DFT results

zinc blende AlN with Mg on 12.5% of the cation sites and Ti on 12.5% of the cation sites, stress-free, one quasi-random Al36Mg6Ti6N48 cell by r2SCAN+rVV10 (remark: not checked against measurements) → cell parameter a 4.432 angstrom
Sc2Al (P63/mmc) by RPBE//rev-vdW-DF2 (remark: not checked against measurements) → harmonic ΔG of formation at 200 °C -0.341 eV per atom, harmonic ΔG of formation at 300 °C -0.340 eV per atom, harmonic ΔG of formation at 400 °C -0.339 eV per atom
bare TiN(100) surface, reaction MoCl5 → MoCl4* + Cl* at a full inhibitor layer of trichloro(propyl)silane (bound by Si(nPr)Cl3 → SiC3H7Cl2* + Cl*; 1.7 per nm²), less one molecule per cell,, 1.78 nm² cell, gas at 10 Pa by transition-state theory on rev-vdW-DF2//r2SCAN+rVV10 (remark: not checked against measurements; an unconfirmed saddle; its electronic state is in doubt; with estimated vibrations) → Arrhenius activation energy E$_a$ with the adsorbed state as initial state, T = 400 °C 0.98 eV, log10 of the rate constant from the adsorbed state in s⁻¹ at 400 °C 5.8, log10 of the reverse rate constant in s⁻¹ at 400 °C 6.0, log10 of the forward turnover frequency in s⁻¹ at 400 °C, neglecting the reverse reaction 4.1
(20$\bar{2}$3)[1$\bar{2}$10] STGB in hcp Re by r2SCAN → largest interstitial void radius, measured to the nearest nucleus 2.01 angstrom
gas-phase reaction SiMe3(NMe2) + H2O → SiMe3(OH) + HNMe2 by transition-state theory on ωB97M(2)//PBE0-D3(BJ) (remark: not checked against measurements; the barrier from the reactants' complex may be much higher) → common logarithm of the pseudo-unimolecular rate constant in s⁻¹ at 200 °C with the co-reactant at 100 Pa -7.4, common logarithm of the pseudo-unimolecular rate constant in s⁻¹ at 300 °C with the co-reactant at 100 Pa -5.8, common logarithm of the pseudo-unimolecular rate constant in s⁻¹ at 400 °C with the co-reactant at 100 Pa -4.6
O-vacancy defect with both H and F introduced, close to the am-SiO$_2$/am-InGaZnO$_4$ interface in model 2, 3.2 Å into the amorphous InGaZnO4 from interface 1 by HISS (remark: one site in one model; a nearby site is lower; a lower state of another sort isn't counted; a lower structure may be missing; not checked against measurements) → binding energy (positive if bound) relative to a free H atom and a free F atom (charge +2 before and after) 8.42 eV, binding energy (positive if bound) relative to a free H atom and a free F atom (Fermi level at the VBM of amorphous InGaZnO4) 8.42 eV, binding energy (positive if bound) relative to a free H atom and a free F atom (Fermi level at mid-gap of amorphous InGaZnO4) 8.42 eV
tetragonal P4mm PbTiO$_3$(001) ferroelectric capacitor with Pt(001) electrodes under short-circuit boundary conditions, 17 cation planes thick, ending in TiO2, fcc Pt strained to fit the film, abrupt single-domain model, with Zr in place of all the outermost cations at its top interface, at the bottom electrode by TASK on r2SCAN+rVV10 geometries (remark: the same calculation in r2SCAN+rVV10 missed its lab check; a band edge is near the Fermi level in r2SCAN+rVV10, so carriers may spill into the film; includes any change in the interface's bonding) → electron barrier change ΔΦ$_n$ upon polarization switching (away from the electrode minus toward it) 0.62 eV
monoclinic zirconium oxide (P2$_1$/c), Gd substitutional on Zr, in the growth that favours it most, with chemical potentials relative to the elements of -7.91 eV for Gd and -9.04 eV for Zr by r2SCAN with HSE06 band edges (remark: the guest's 4f shell is frozen; not checked against measurements) → energy of formation for net charge -1 with the electron chemical potential at the VBM 2.79 eV, defect formation enthalpy with the Fermi energy at midgap 0.19 eV
Si2ON2 (Cmc21), Sr on Si's site, in the growth that favours it most, with chemical potentials relative to the elements of -3.13 eV for Sr and -1.6 eV for Si by r2SCAN with HSE06 band edges (remark: not converged with the cell's size; an unsure finite-size correction; not checked against measurements) → energy of formation for net charge +4 with the electron chemical potential at the VBM 7.28 eV
interstitial H in amorphous In-Ga-Zn oxide (In:Ga:Zn = 3:1:1), 32 sampled sites that can trap electrons, Fermi level at the conduction band minimum by HISS (remark: a learned potential made the glass) → sites stable in the +1 charge state, as a share of all sites 100 %
amorphous In-Ga-Zn-O (In:Ga:Zn = 3:1:2), O atom (neighbours Zn at 1.87 Å (which has 3 O), Zn at 1.97 Å (4 O), In at 2.14 Å (6 O); 3.0 Å from the defect) at an O vacancy (charge +1; the missing O was bonded to 1 In, 1 Ga and 2 Zn; nearest metals Ga at 2.0 Å, Zn at 2.1 Å, Zn at 2.3 Å, In at 2.6 Å and Ga at 3.3 Å) by HSE06 on r2SCAN geometries (remark: a learned potential made the glass; this form is never the stable one in HSE06) → spin-up minus spin-down s-electron count in the atomic PAW sphere 0.002 electrons, p-electron spin moment of the atom within its PAW sphere 0.023 electrons
low-density a-InGaZnO$_4$ (ρ = 5.24 g/cm³), 24 In atoms, defect-free, quenched sample 4 by HSE06 on r2SCAN geometries (remark: such values missed their lab check, which had only other elements; a learned potential made the glass) → all-site mean magnitude of C_Q (e²qQ/h) for ¹¹⁵In 234 MHz, average magnitude of C_Q(¹¹⁵In) for the 18 In atoms bonded to 5 O 223 MHz, average magnitude of C_Q(¹¹⁵In) for the 4 In atoms bonded to 6 O 233 MHz
adsorbed Al(Me-amd)Cl$_2$ on RhAl(110) with Al/Rh termination, Me-amd: N,N'-dimethylacetamidinate by r2SCAN+rVV10//rev-vdW-DF2 (remark: the same calculation in rev-vdW-DF2 missed its lab check on binding energies) → adsorption free energy in the harmonic approximation at 200 °C and 10 Pa -0.42 eV, adsorption free energy in the harmonic approximation at 300 °C and 10 Pa -0.09 eV, adsorption free energy in the harmonic approximation at 400 °C and 10 Pa 0.25 eV
hydroxylated alpha-Al$_2$O$_3$ (0001) surface with 15.3 bridging OH groups per square nanometre, reaction O-H* + SiPh(OMe)3 → O-SiPh(OMe)2* + MeOH (first ligand exchange), 1.37 nm² cell by r2SCAN+rVV10 → net Bader charge of the reacting Si atom at the saddle point 3.23 e
the transition state of the gas-phase protolysis MoCl4 + N2H4 → Mo(NH2NH)Cl3 + HCl, triplet path by ωB97X-D3(BJ) → d(Mo–Cl) of the breaking bond 2.67 angstrom, Mayer bond order of the breaking Mo–Cl bond 0.42, d(H–N) of the breaking bond 1.68 angstrom, Mayer bond order of the breaking H–N bond 0.10, bond-forming Mo···N distance 2.04 angstrom, Mayer bond order (MBO) of the Mo–N bond being formed 1.30
Ni on the Si site at the (111) twin boundary in MnP-type NiSi, 0.88 solute atoms per nm² by PBEsol + Landauer transport (remark: the same calculation in r2SCAN missed its lab check on pure metals' clean boundaries; may not be converged) → solute-induced increase in specific grain boundary resistance 0.030 fΩ m², resistance–area product (RA) 1.50 fΩ m², R̄ 48.3 %, Landauer conductance per unit area 0.3211 ×10¹⁵ S/m²
amorphous indium-gallium oxide (1:1 In:Ga), O atom (of a hydroxyl; neighbours In at 2.11 Å (which has 5 O), In at 2.12 Å (6 O); H at 0.989 Å; 0.99 Å from the defect) at interstitial H (charge -1; as a hydroxyl; nearest metals Ga at 2.6 Å, In at 2.6 Å, In at 2.6 Å, In at 2.7 Å and In at 3.2 Å) by HSE06 ΔSCF on r2SCAN geometries (remark: a learned potential made the glass; it may ionize in a larger cell; metals trap two of the electrons, and in HSE06 such forms are almost never as stable as charge +1; without the cell's charged background, about 0.2 eV higher per unit of positive charge) → E$_B$(O 1s) − ⟨E$_B$(O 1s, defect-free film)⟩ 0.36 eV
adsorbate-free (111) surface of CoSi$_2$ with Si/Co/Si as its top three atomic layers, intact adsorbed CF, coverage 0.91 per nm² by r2SCAN on r2SCAN+rVV10 geometries (remark: at best metastable, as a reacted form is lower; a bond of the surface opens) → adsorbate-modified work function 5.42 eV
initially bare Mo(100), after adsorbing 5.1 N per nm², reaction NH3(g) → N(surface) + 3/2 H2(g), 0.79 nm² cell by rev-vdW-DF2//r2SCAN+rVV10 (remark: r2SCAN+rVV10 missed its lab check; r2SCAN+rVV10's magnetism here may be an artefact) → mean ΔE$_{rxn}$ from zero up to this coverage -1.74 eV
hydroxylated wurtzite ZnO(0001) with a bridging OH density of 5.6 × 10¹⁴ cm⁻², surface Zn atom (bonded to 4 O; 1.3 Å below the adsorbate-free surface's top heavy atom; one of 4 alike) beside reacted InMe3 (split into C2H6In (on O) and CH3 (on Zn)), coverage 0.92 per nm² by HSE06 ΔSCF on r2SCAN+rVV10 geometries (remark: its lab check passed, but had no case like this; the slab has an unscreened polarization field; the slab's own field lowers the top's lines by roughly 0.2 eV against the substrate's; other products may be lower) → E$_B$(Zn 2p3/2) − E$_B$(substrate Zn 2p3/2) 0.50 eV
the reaction TiBr4* + AlH3* → AlH3Br* + TiBr3* on Al-terminated γ-TiAl(110) by rev-vdW-DF2 (remark: a lower path, on which other bonds change too, may exist) → length of the breaking Ti-Br bond in the transition state 3.62 angstrom, length of the forming Br-Al bond in the transition state 2.56 angstrom, rigid-slab imaginary frequency at the first-order saddle point, given as a positive number 89 1/cm, q$_{Bader}$(ads) at the TS -2.08 e, ZPE difference between transition state and initial state 0.02 eV
amorphous In-Ga-Zn oxide (In:Ga:Zn = 4:1:1), O atom (bonded to 4 In; to 3 In without the defect; 3.09 Å from the defect) at interstitial H (charge +1; as a hydroxyl; nearest metals In at 2.6 Å, In at 2.6 Å, In at 2.7 Å, In at 3.2 Å and In at 3.5 Å) by r2SCAN (remark: not checked against measurements; a learned potential made the glass; the structure isn't a minimum in HSE06; without the cell's charged background, about 0.2 eV higher per unit of positive charge; with the core hole its sign may differ) → O 1s binding energy shift in the initial-state approximation, relative to the O mean in the pristine film 0.05 eV, O 1s binding energy shift in the initial-state approximation, relative to the same atom without the defect -0.02 eV
hydroxylated α-cristobalite SiO$_2$(101) (4.9 single silanols/nm²), bis(ethylcyclopentadienyl)ruthenium adsorbed on a full inhibitor layer of (dimethylamino)trimethylsilane (bound by SiMe3(NMe2) + H* → SiC3H9* + C2H7N; 2.5 per nm²), 1.63 nm² cell by HSE06-D3(BJ)//r2SCAN+rVV10 (remark: not checked against measurements) → ΔE$_{ads}$ for the molecularly adsorbed state (negative = stable) -0.68 eV
hydrogenated amorphous silicon-carbon alloy (a-SiC:H) with 42 at.% H (model composition Si$_{40}$C$_{44}$H$_{60}$), one N2 molecule, at one cell's lowest site, centred 2.46 Å from the nearest atom of the undisturbed glass, closest contact N to H 2.40 Å by r2SCAN+rVV10 (remark: not checked against measurements; the glass is a bond-switching model) → incorporation energy relative to the isolated gas species (negative if bound) -0.18 eV, change in zero-point energy on dissolution 0.03 eV